Compound, Case, Functional, Remark, Log10 of the prefactor of the reaction from the adsorbed state in s⁻¹ (250 °C), Log10 of the rate constant of the reaction from the adsorbed state in s⁻¹ (250 °C)
clean TiN(100) surface, "reaction [C5H7O2]* + TiCl4 → Cl* + [C5H7O2]TiCl3* at a full inhibitor layer of acetylacetone (enol) (bound by Hacac → C5H7O2* + ½ H2; 3.4 per nm²), less one molecule per cell,, surface cell area 1.78 nm², p = 10 Pa", transition-state theory on r2SCAN+rVV10, "not checked against measurements; from a constrained structure, not a true saddle; the adsorbed precursor is ionized, so this holds only at about one per cell; the top may be a constrained point on the way into the layer; with estimated vibrations", 11.1, 6.7
W(110) + (2×1)-O(3-fold hollow) at θ = 1/2, "reaction Hf(NMe2)4 → Hf(NMe2)3* + NMe2* (Hf(NMe2)4 = tetrakis(dimethylamido)hafnium) at a full inhibitor layer of aniline (bound by aniline → C6H6N* + ½ H2; 3.5 per nm²), less one molecule per cell,, surface cell area 1.70 nm², p = 10 Pa", transition-state theory on r2SCAN+rVV10, "not checked against measurements; from a constrained structure, not a true saddle; with estimated vibrations", 8.1, -2.6